{"formula": "Σ3 [1-10] asymmetric tilt grain boundary with boundary planes (55-4) and (-1-18) in bcc Nb", "xc": "r2SCAN meta-GGA", "remark": "not checked against measurements", "W_sep (work of separation) [J/m2]": 4.46}
{"formula": "Σ13 (001) twist grain boundary in fcc Cu", "xc": "r2SCAN meta-GGA", "remark": "not checked against measurements", "W_sep (work of separation) [J/m2]": 2.76}
{"formula": "the (301)[010] symmetric tilt grain boundary in C11b MoSi2", "xc": "r2SCAN meta-GGA", "remark": "not checked against measurements", "W_sep (work of separation) [J/m2]": 3.82}
{"formula": "Σ57 (445)[1-10] symmetric tilt grain boundary in fcc Rh", "xc": "DFT (PBEsol)", "remark": "not checked against measurements", "W_sep (work of separation) [J/m2]": 3.98}
{"formula": "the Σ5 (110)/(7-10)[001] asymmetric tilt grain boundary in fcc Ir", "xc": "r2SCAN meta-GGA", "remark": "not checked against measurements", "W_sep (work of separation) [J/m2]": 4.81}
{"formula": "hcp Ru(0001) / 7.1 Cl atoms per nm² / fcc Rh(111) junction", "case": "stacking listed from the bottom, up to 0.3% strain, close-packed rows aligned", "xc": "DFT (PBEsol)", "remark": "the same calculation in r2SCAN missed its lab check; an idealized interface", "lowest work of separation over all cuts [J/m2]": 1.59}
{"formula": "the Σ61 (954)[-111] symmetric tilt grain boundary in bcc Ta", "xc": "RPBE", "remark": "not checked against measurements; may depend on the cell's size", "W_sep (work of separation) [J/m2]": 4.25}
{"formula": "TiO2 (rutile) (302)[010] STGB", "xc": "r2SCAN meta-GGA", "remark": "not checked against measurements; may depend on the cell's size; a lower structure may exist; the boundary is a wide layer", "W_sep (work of separation) [J/m2]": 1.50}
{"formula": "Σ9 (221)[1-10] symmetric tilt grain boundary in bcc W", "xc": "r2SCAN meta-GGA", "remark": "not checked against measurements", "W_sep (work of separation) [J/m2]": 4.91}
{"formula": "the Σ5 (310) twin boundary in B20 CoSi", "xc": "RPBE", "remark": "not checked against measurements", "W_sep (work of separation) [J/m2]": 2.66}
{"formula": "the Σ15 (5-12)[11-2] symmetric tilt grain boundary in CsCl-type RuAl", "xc": "RPBE", "remark": "not checked against measurements", "W_sep (work of separation) [J/m2]": 3.19}
{"formula": "Σ3 [1-10] asymmetric tilt grain boundary with boundary planes (44-5) and (-2-27) in bcc Mo", "xc": "r2SCAN meta-GGA", "remark": "not checked against measurements", "W_sep (work of separation) [J/m2]": 5.64}
{"formula": "Σ11 (995)/(-3 -3 13)[1-10] asymmetric tilt grain boundary in diamond-cubic Si", "xc": "r2SCAN meta-GGA", "remark": "not checked against measurements; may not be converged", "W_sep (work of separation) [J/m2]": 2.66}
{"formula": "symmetrical Σ3 (111) tilt boundary about [1-10] in fcc silver", "xc": "r2SCAN meta-GGA", "remark": "not checked against measurements", "W_sep (work of separation) [J/m2]": 1.84}
{"formula": "the Σ59 (7-13)[11-2] symmetric tilt grain boundary in rock-salt TiC", "xc": "r2SCAN meta-GGA", "remark": "not checked against measurements", "W_sep (work of separation) [J/m2]": 3.00}
{"formula": "(41-51) twin boundary in WC-type TaN", "xc": "DFT (PBEsol)", "remark": "not checked against measurements; a lower structure may exist", "W_sep (work of separation) [J/m2]": 3.35}
{"formula": "Σ83 (735)[11-2] symmetric tilt grain boundary in diamond-cubic Ge", "xc": "r2SCAN meta-GGA", "remark": "not checked against measurements; may depend on the cell's size", "W_sep (work of separation) [J/m2]": 1.63}
{"formula": "fcc Al asymmetric tilt GB (Σ = 5, boundary planes (740) and (810), tilt axis [001])", "xc": "RPBE", "remark": "not checked against measurements", "W_sep (work of separation) [J/m2]": 1.35}
{"formula": "Σ3 [1-10] (110)/(114) ATGB in rocksalt HfN", "xc": "DFT (PBEsol)", "remark": "not checked against measurements; a lower structure may exist; the cut leaves faces that lie above the crystal's plain ones", "W_sep (work of separation) [J/m2]": 4.43}
{"formula": "Σ9 (111)/(-1-15)[1-10] asymmetric tilt grain boundary in CsCl-type RhAl", "xc": "RPBE", "remark": "not checked against measurements", "W_sep (work of separation) [J/m2]": 2.60}
{"formula": "m-HfO2 (-103) twin boundary", "xc": "DFT (PBEsol)", "remark": "not checked against measurements; a lower structure may exist; may depend on the cell's size", "W_sep (work of separation) [J/m2]": 2.10}
{"formula": "Σ3 (55-1)/(117)[1-10] asymmetric tilt grain boundary in fluorite NiSi2", "xc": "DFT (PBEsol)", "remark": "not checked against measurements; the cut leaves faces that lie above the crystal's plain ones", "W_sep (work of separation) [J/m2]": 2.48}
{"formula": "Σ35 (513)[11-2] symmetric tilt grain boundary in fluorite CoSi2", "xc": "RPBE", "remark": "not checked against measurements; may include another fault beside the boundary; a lower structure may exist", "W_sep (work of separation) [J/m2]": 2.40}
{"formula": "coincidence interface of Cu(111) with O-terminated α-Al2O3(0001)", "case": "13:4 supercell match, relative rotation 13.9°, with the strain (-4.2% and -4.2%) applied to Al2O3", "xc": "DFT (PBEsol)", "remark": "the same calculation in r2SCAN missed its lab check; an idealized interface; the partner is strained, as a thick film wouldn't be; the bare oxygen-rich face may have a lower form", "W_sep, each face keeping its interfacial atoms [J/m2]": 4.94}
{"formula": "the (-201) twin boundary in β-Ga2O3", "xc": "DFT (PBEsol)", "remark": "not checked against measurements", "W_sep (work of separation) [J/m2]": 1.60}
{"formula": "Σ33(225) STGB with tilt axis [1-10] in face-centred cubic Au", "xc": "r2SCAN meta-GGA", "remark": "not checked against measurements; a lower structure may exist; the work of separation may be too high; may not be converged; may depend on the cell's size", "W_sep (work of separation) [J/m2]": 1.76}
{"formula": "the Σ19 (116)[1-10] symmetric tilt grain boundary in CsCl-type IrAl", "xc": "RPBE", "remark": "not checked against measurements", "W_sep (work of separation) [J/m2]": 3.49}
{"formula": "(10-14) symmetric tilt boundary about the [1-210] axis in hexagonal close-packed Os", "xc": "r2SCAN meta-GGA", "remark": "not checked against measurements", "W_sep (work of separation) [J/m2]": 5.38}
{"formula": "(30-31) symmetric tilt boundary about the [1-210] axis in hexagonal close-packed Ru", "xc": "RPBE", "remark": "not checked against measurements; a lower structure may exist; may depend on the cell's size", "W_sep (work of separation) [J/m2]": 4.04}
{"formula": "bcc-W(110)/C/fcc-Cu(111) heterostructure with carbon at an areal density of 7 atoms/nm²", "case": "listed bottom to top, common cell with 14:18 surface unit cells, peak strain 1.3%, successive crystals' close-packed directions rotated 6°", "xc": "RPBE", "remark": "the same calculation in r2SCAN missed its lab check; an idealized interface; a lower structure may exist", "lowest work of separation over all cuts [J/m2]": 1.96}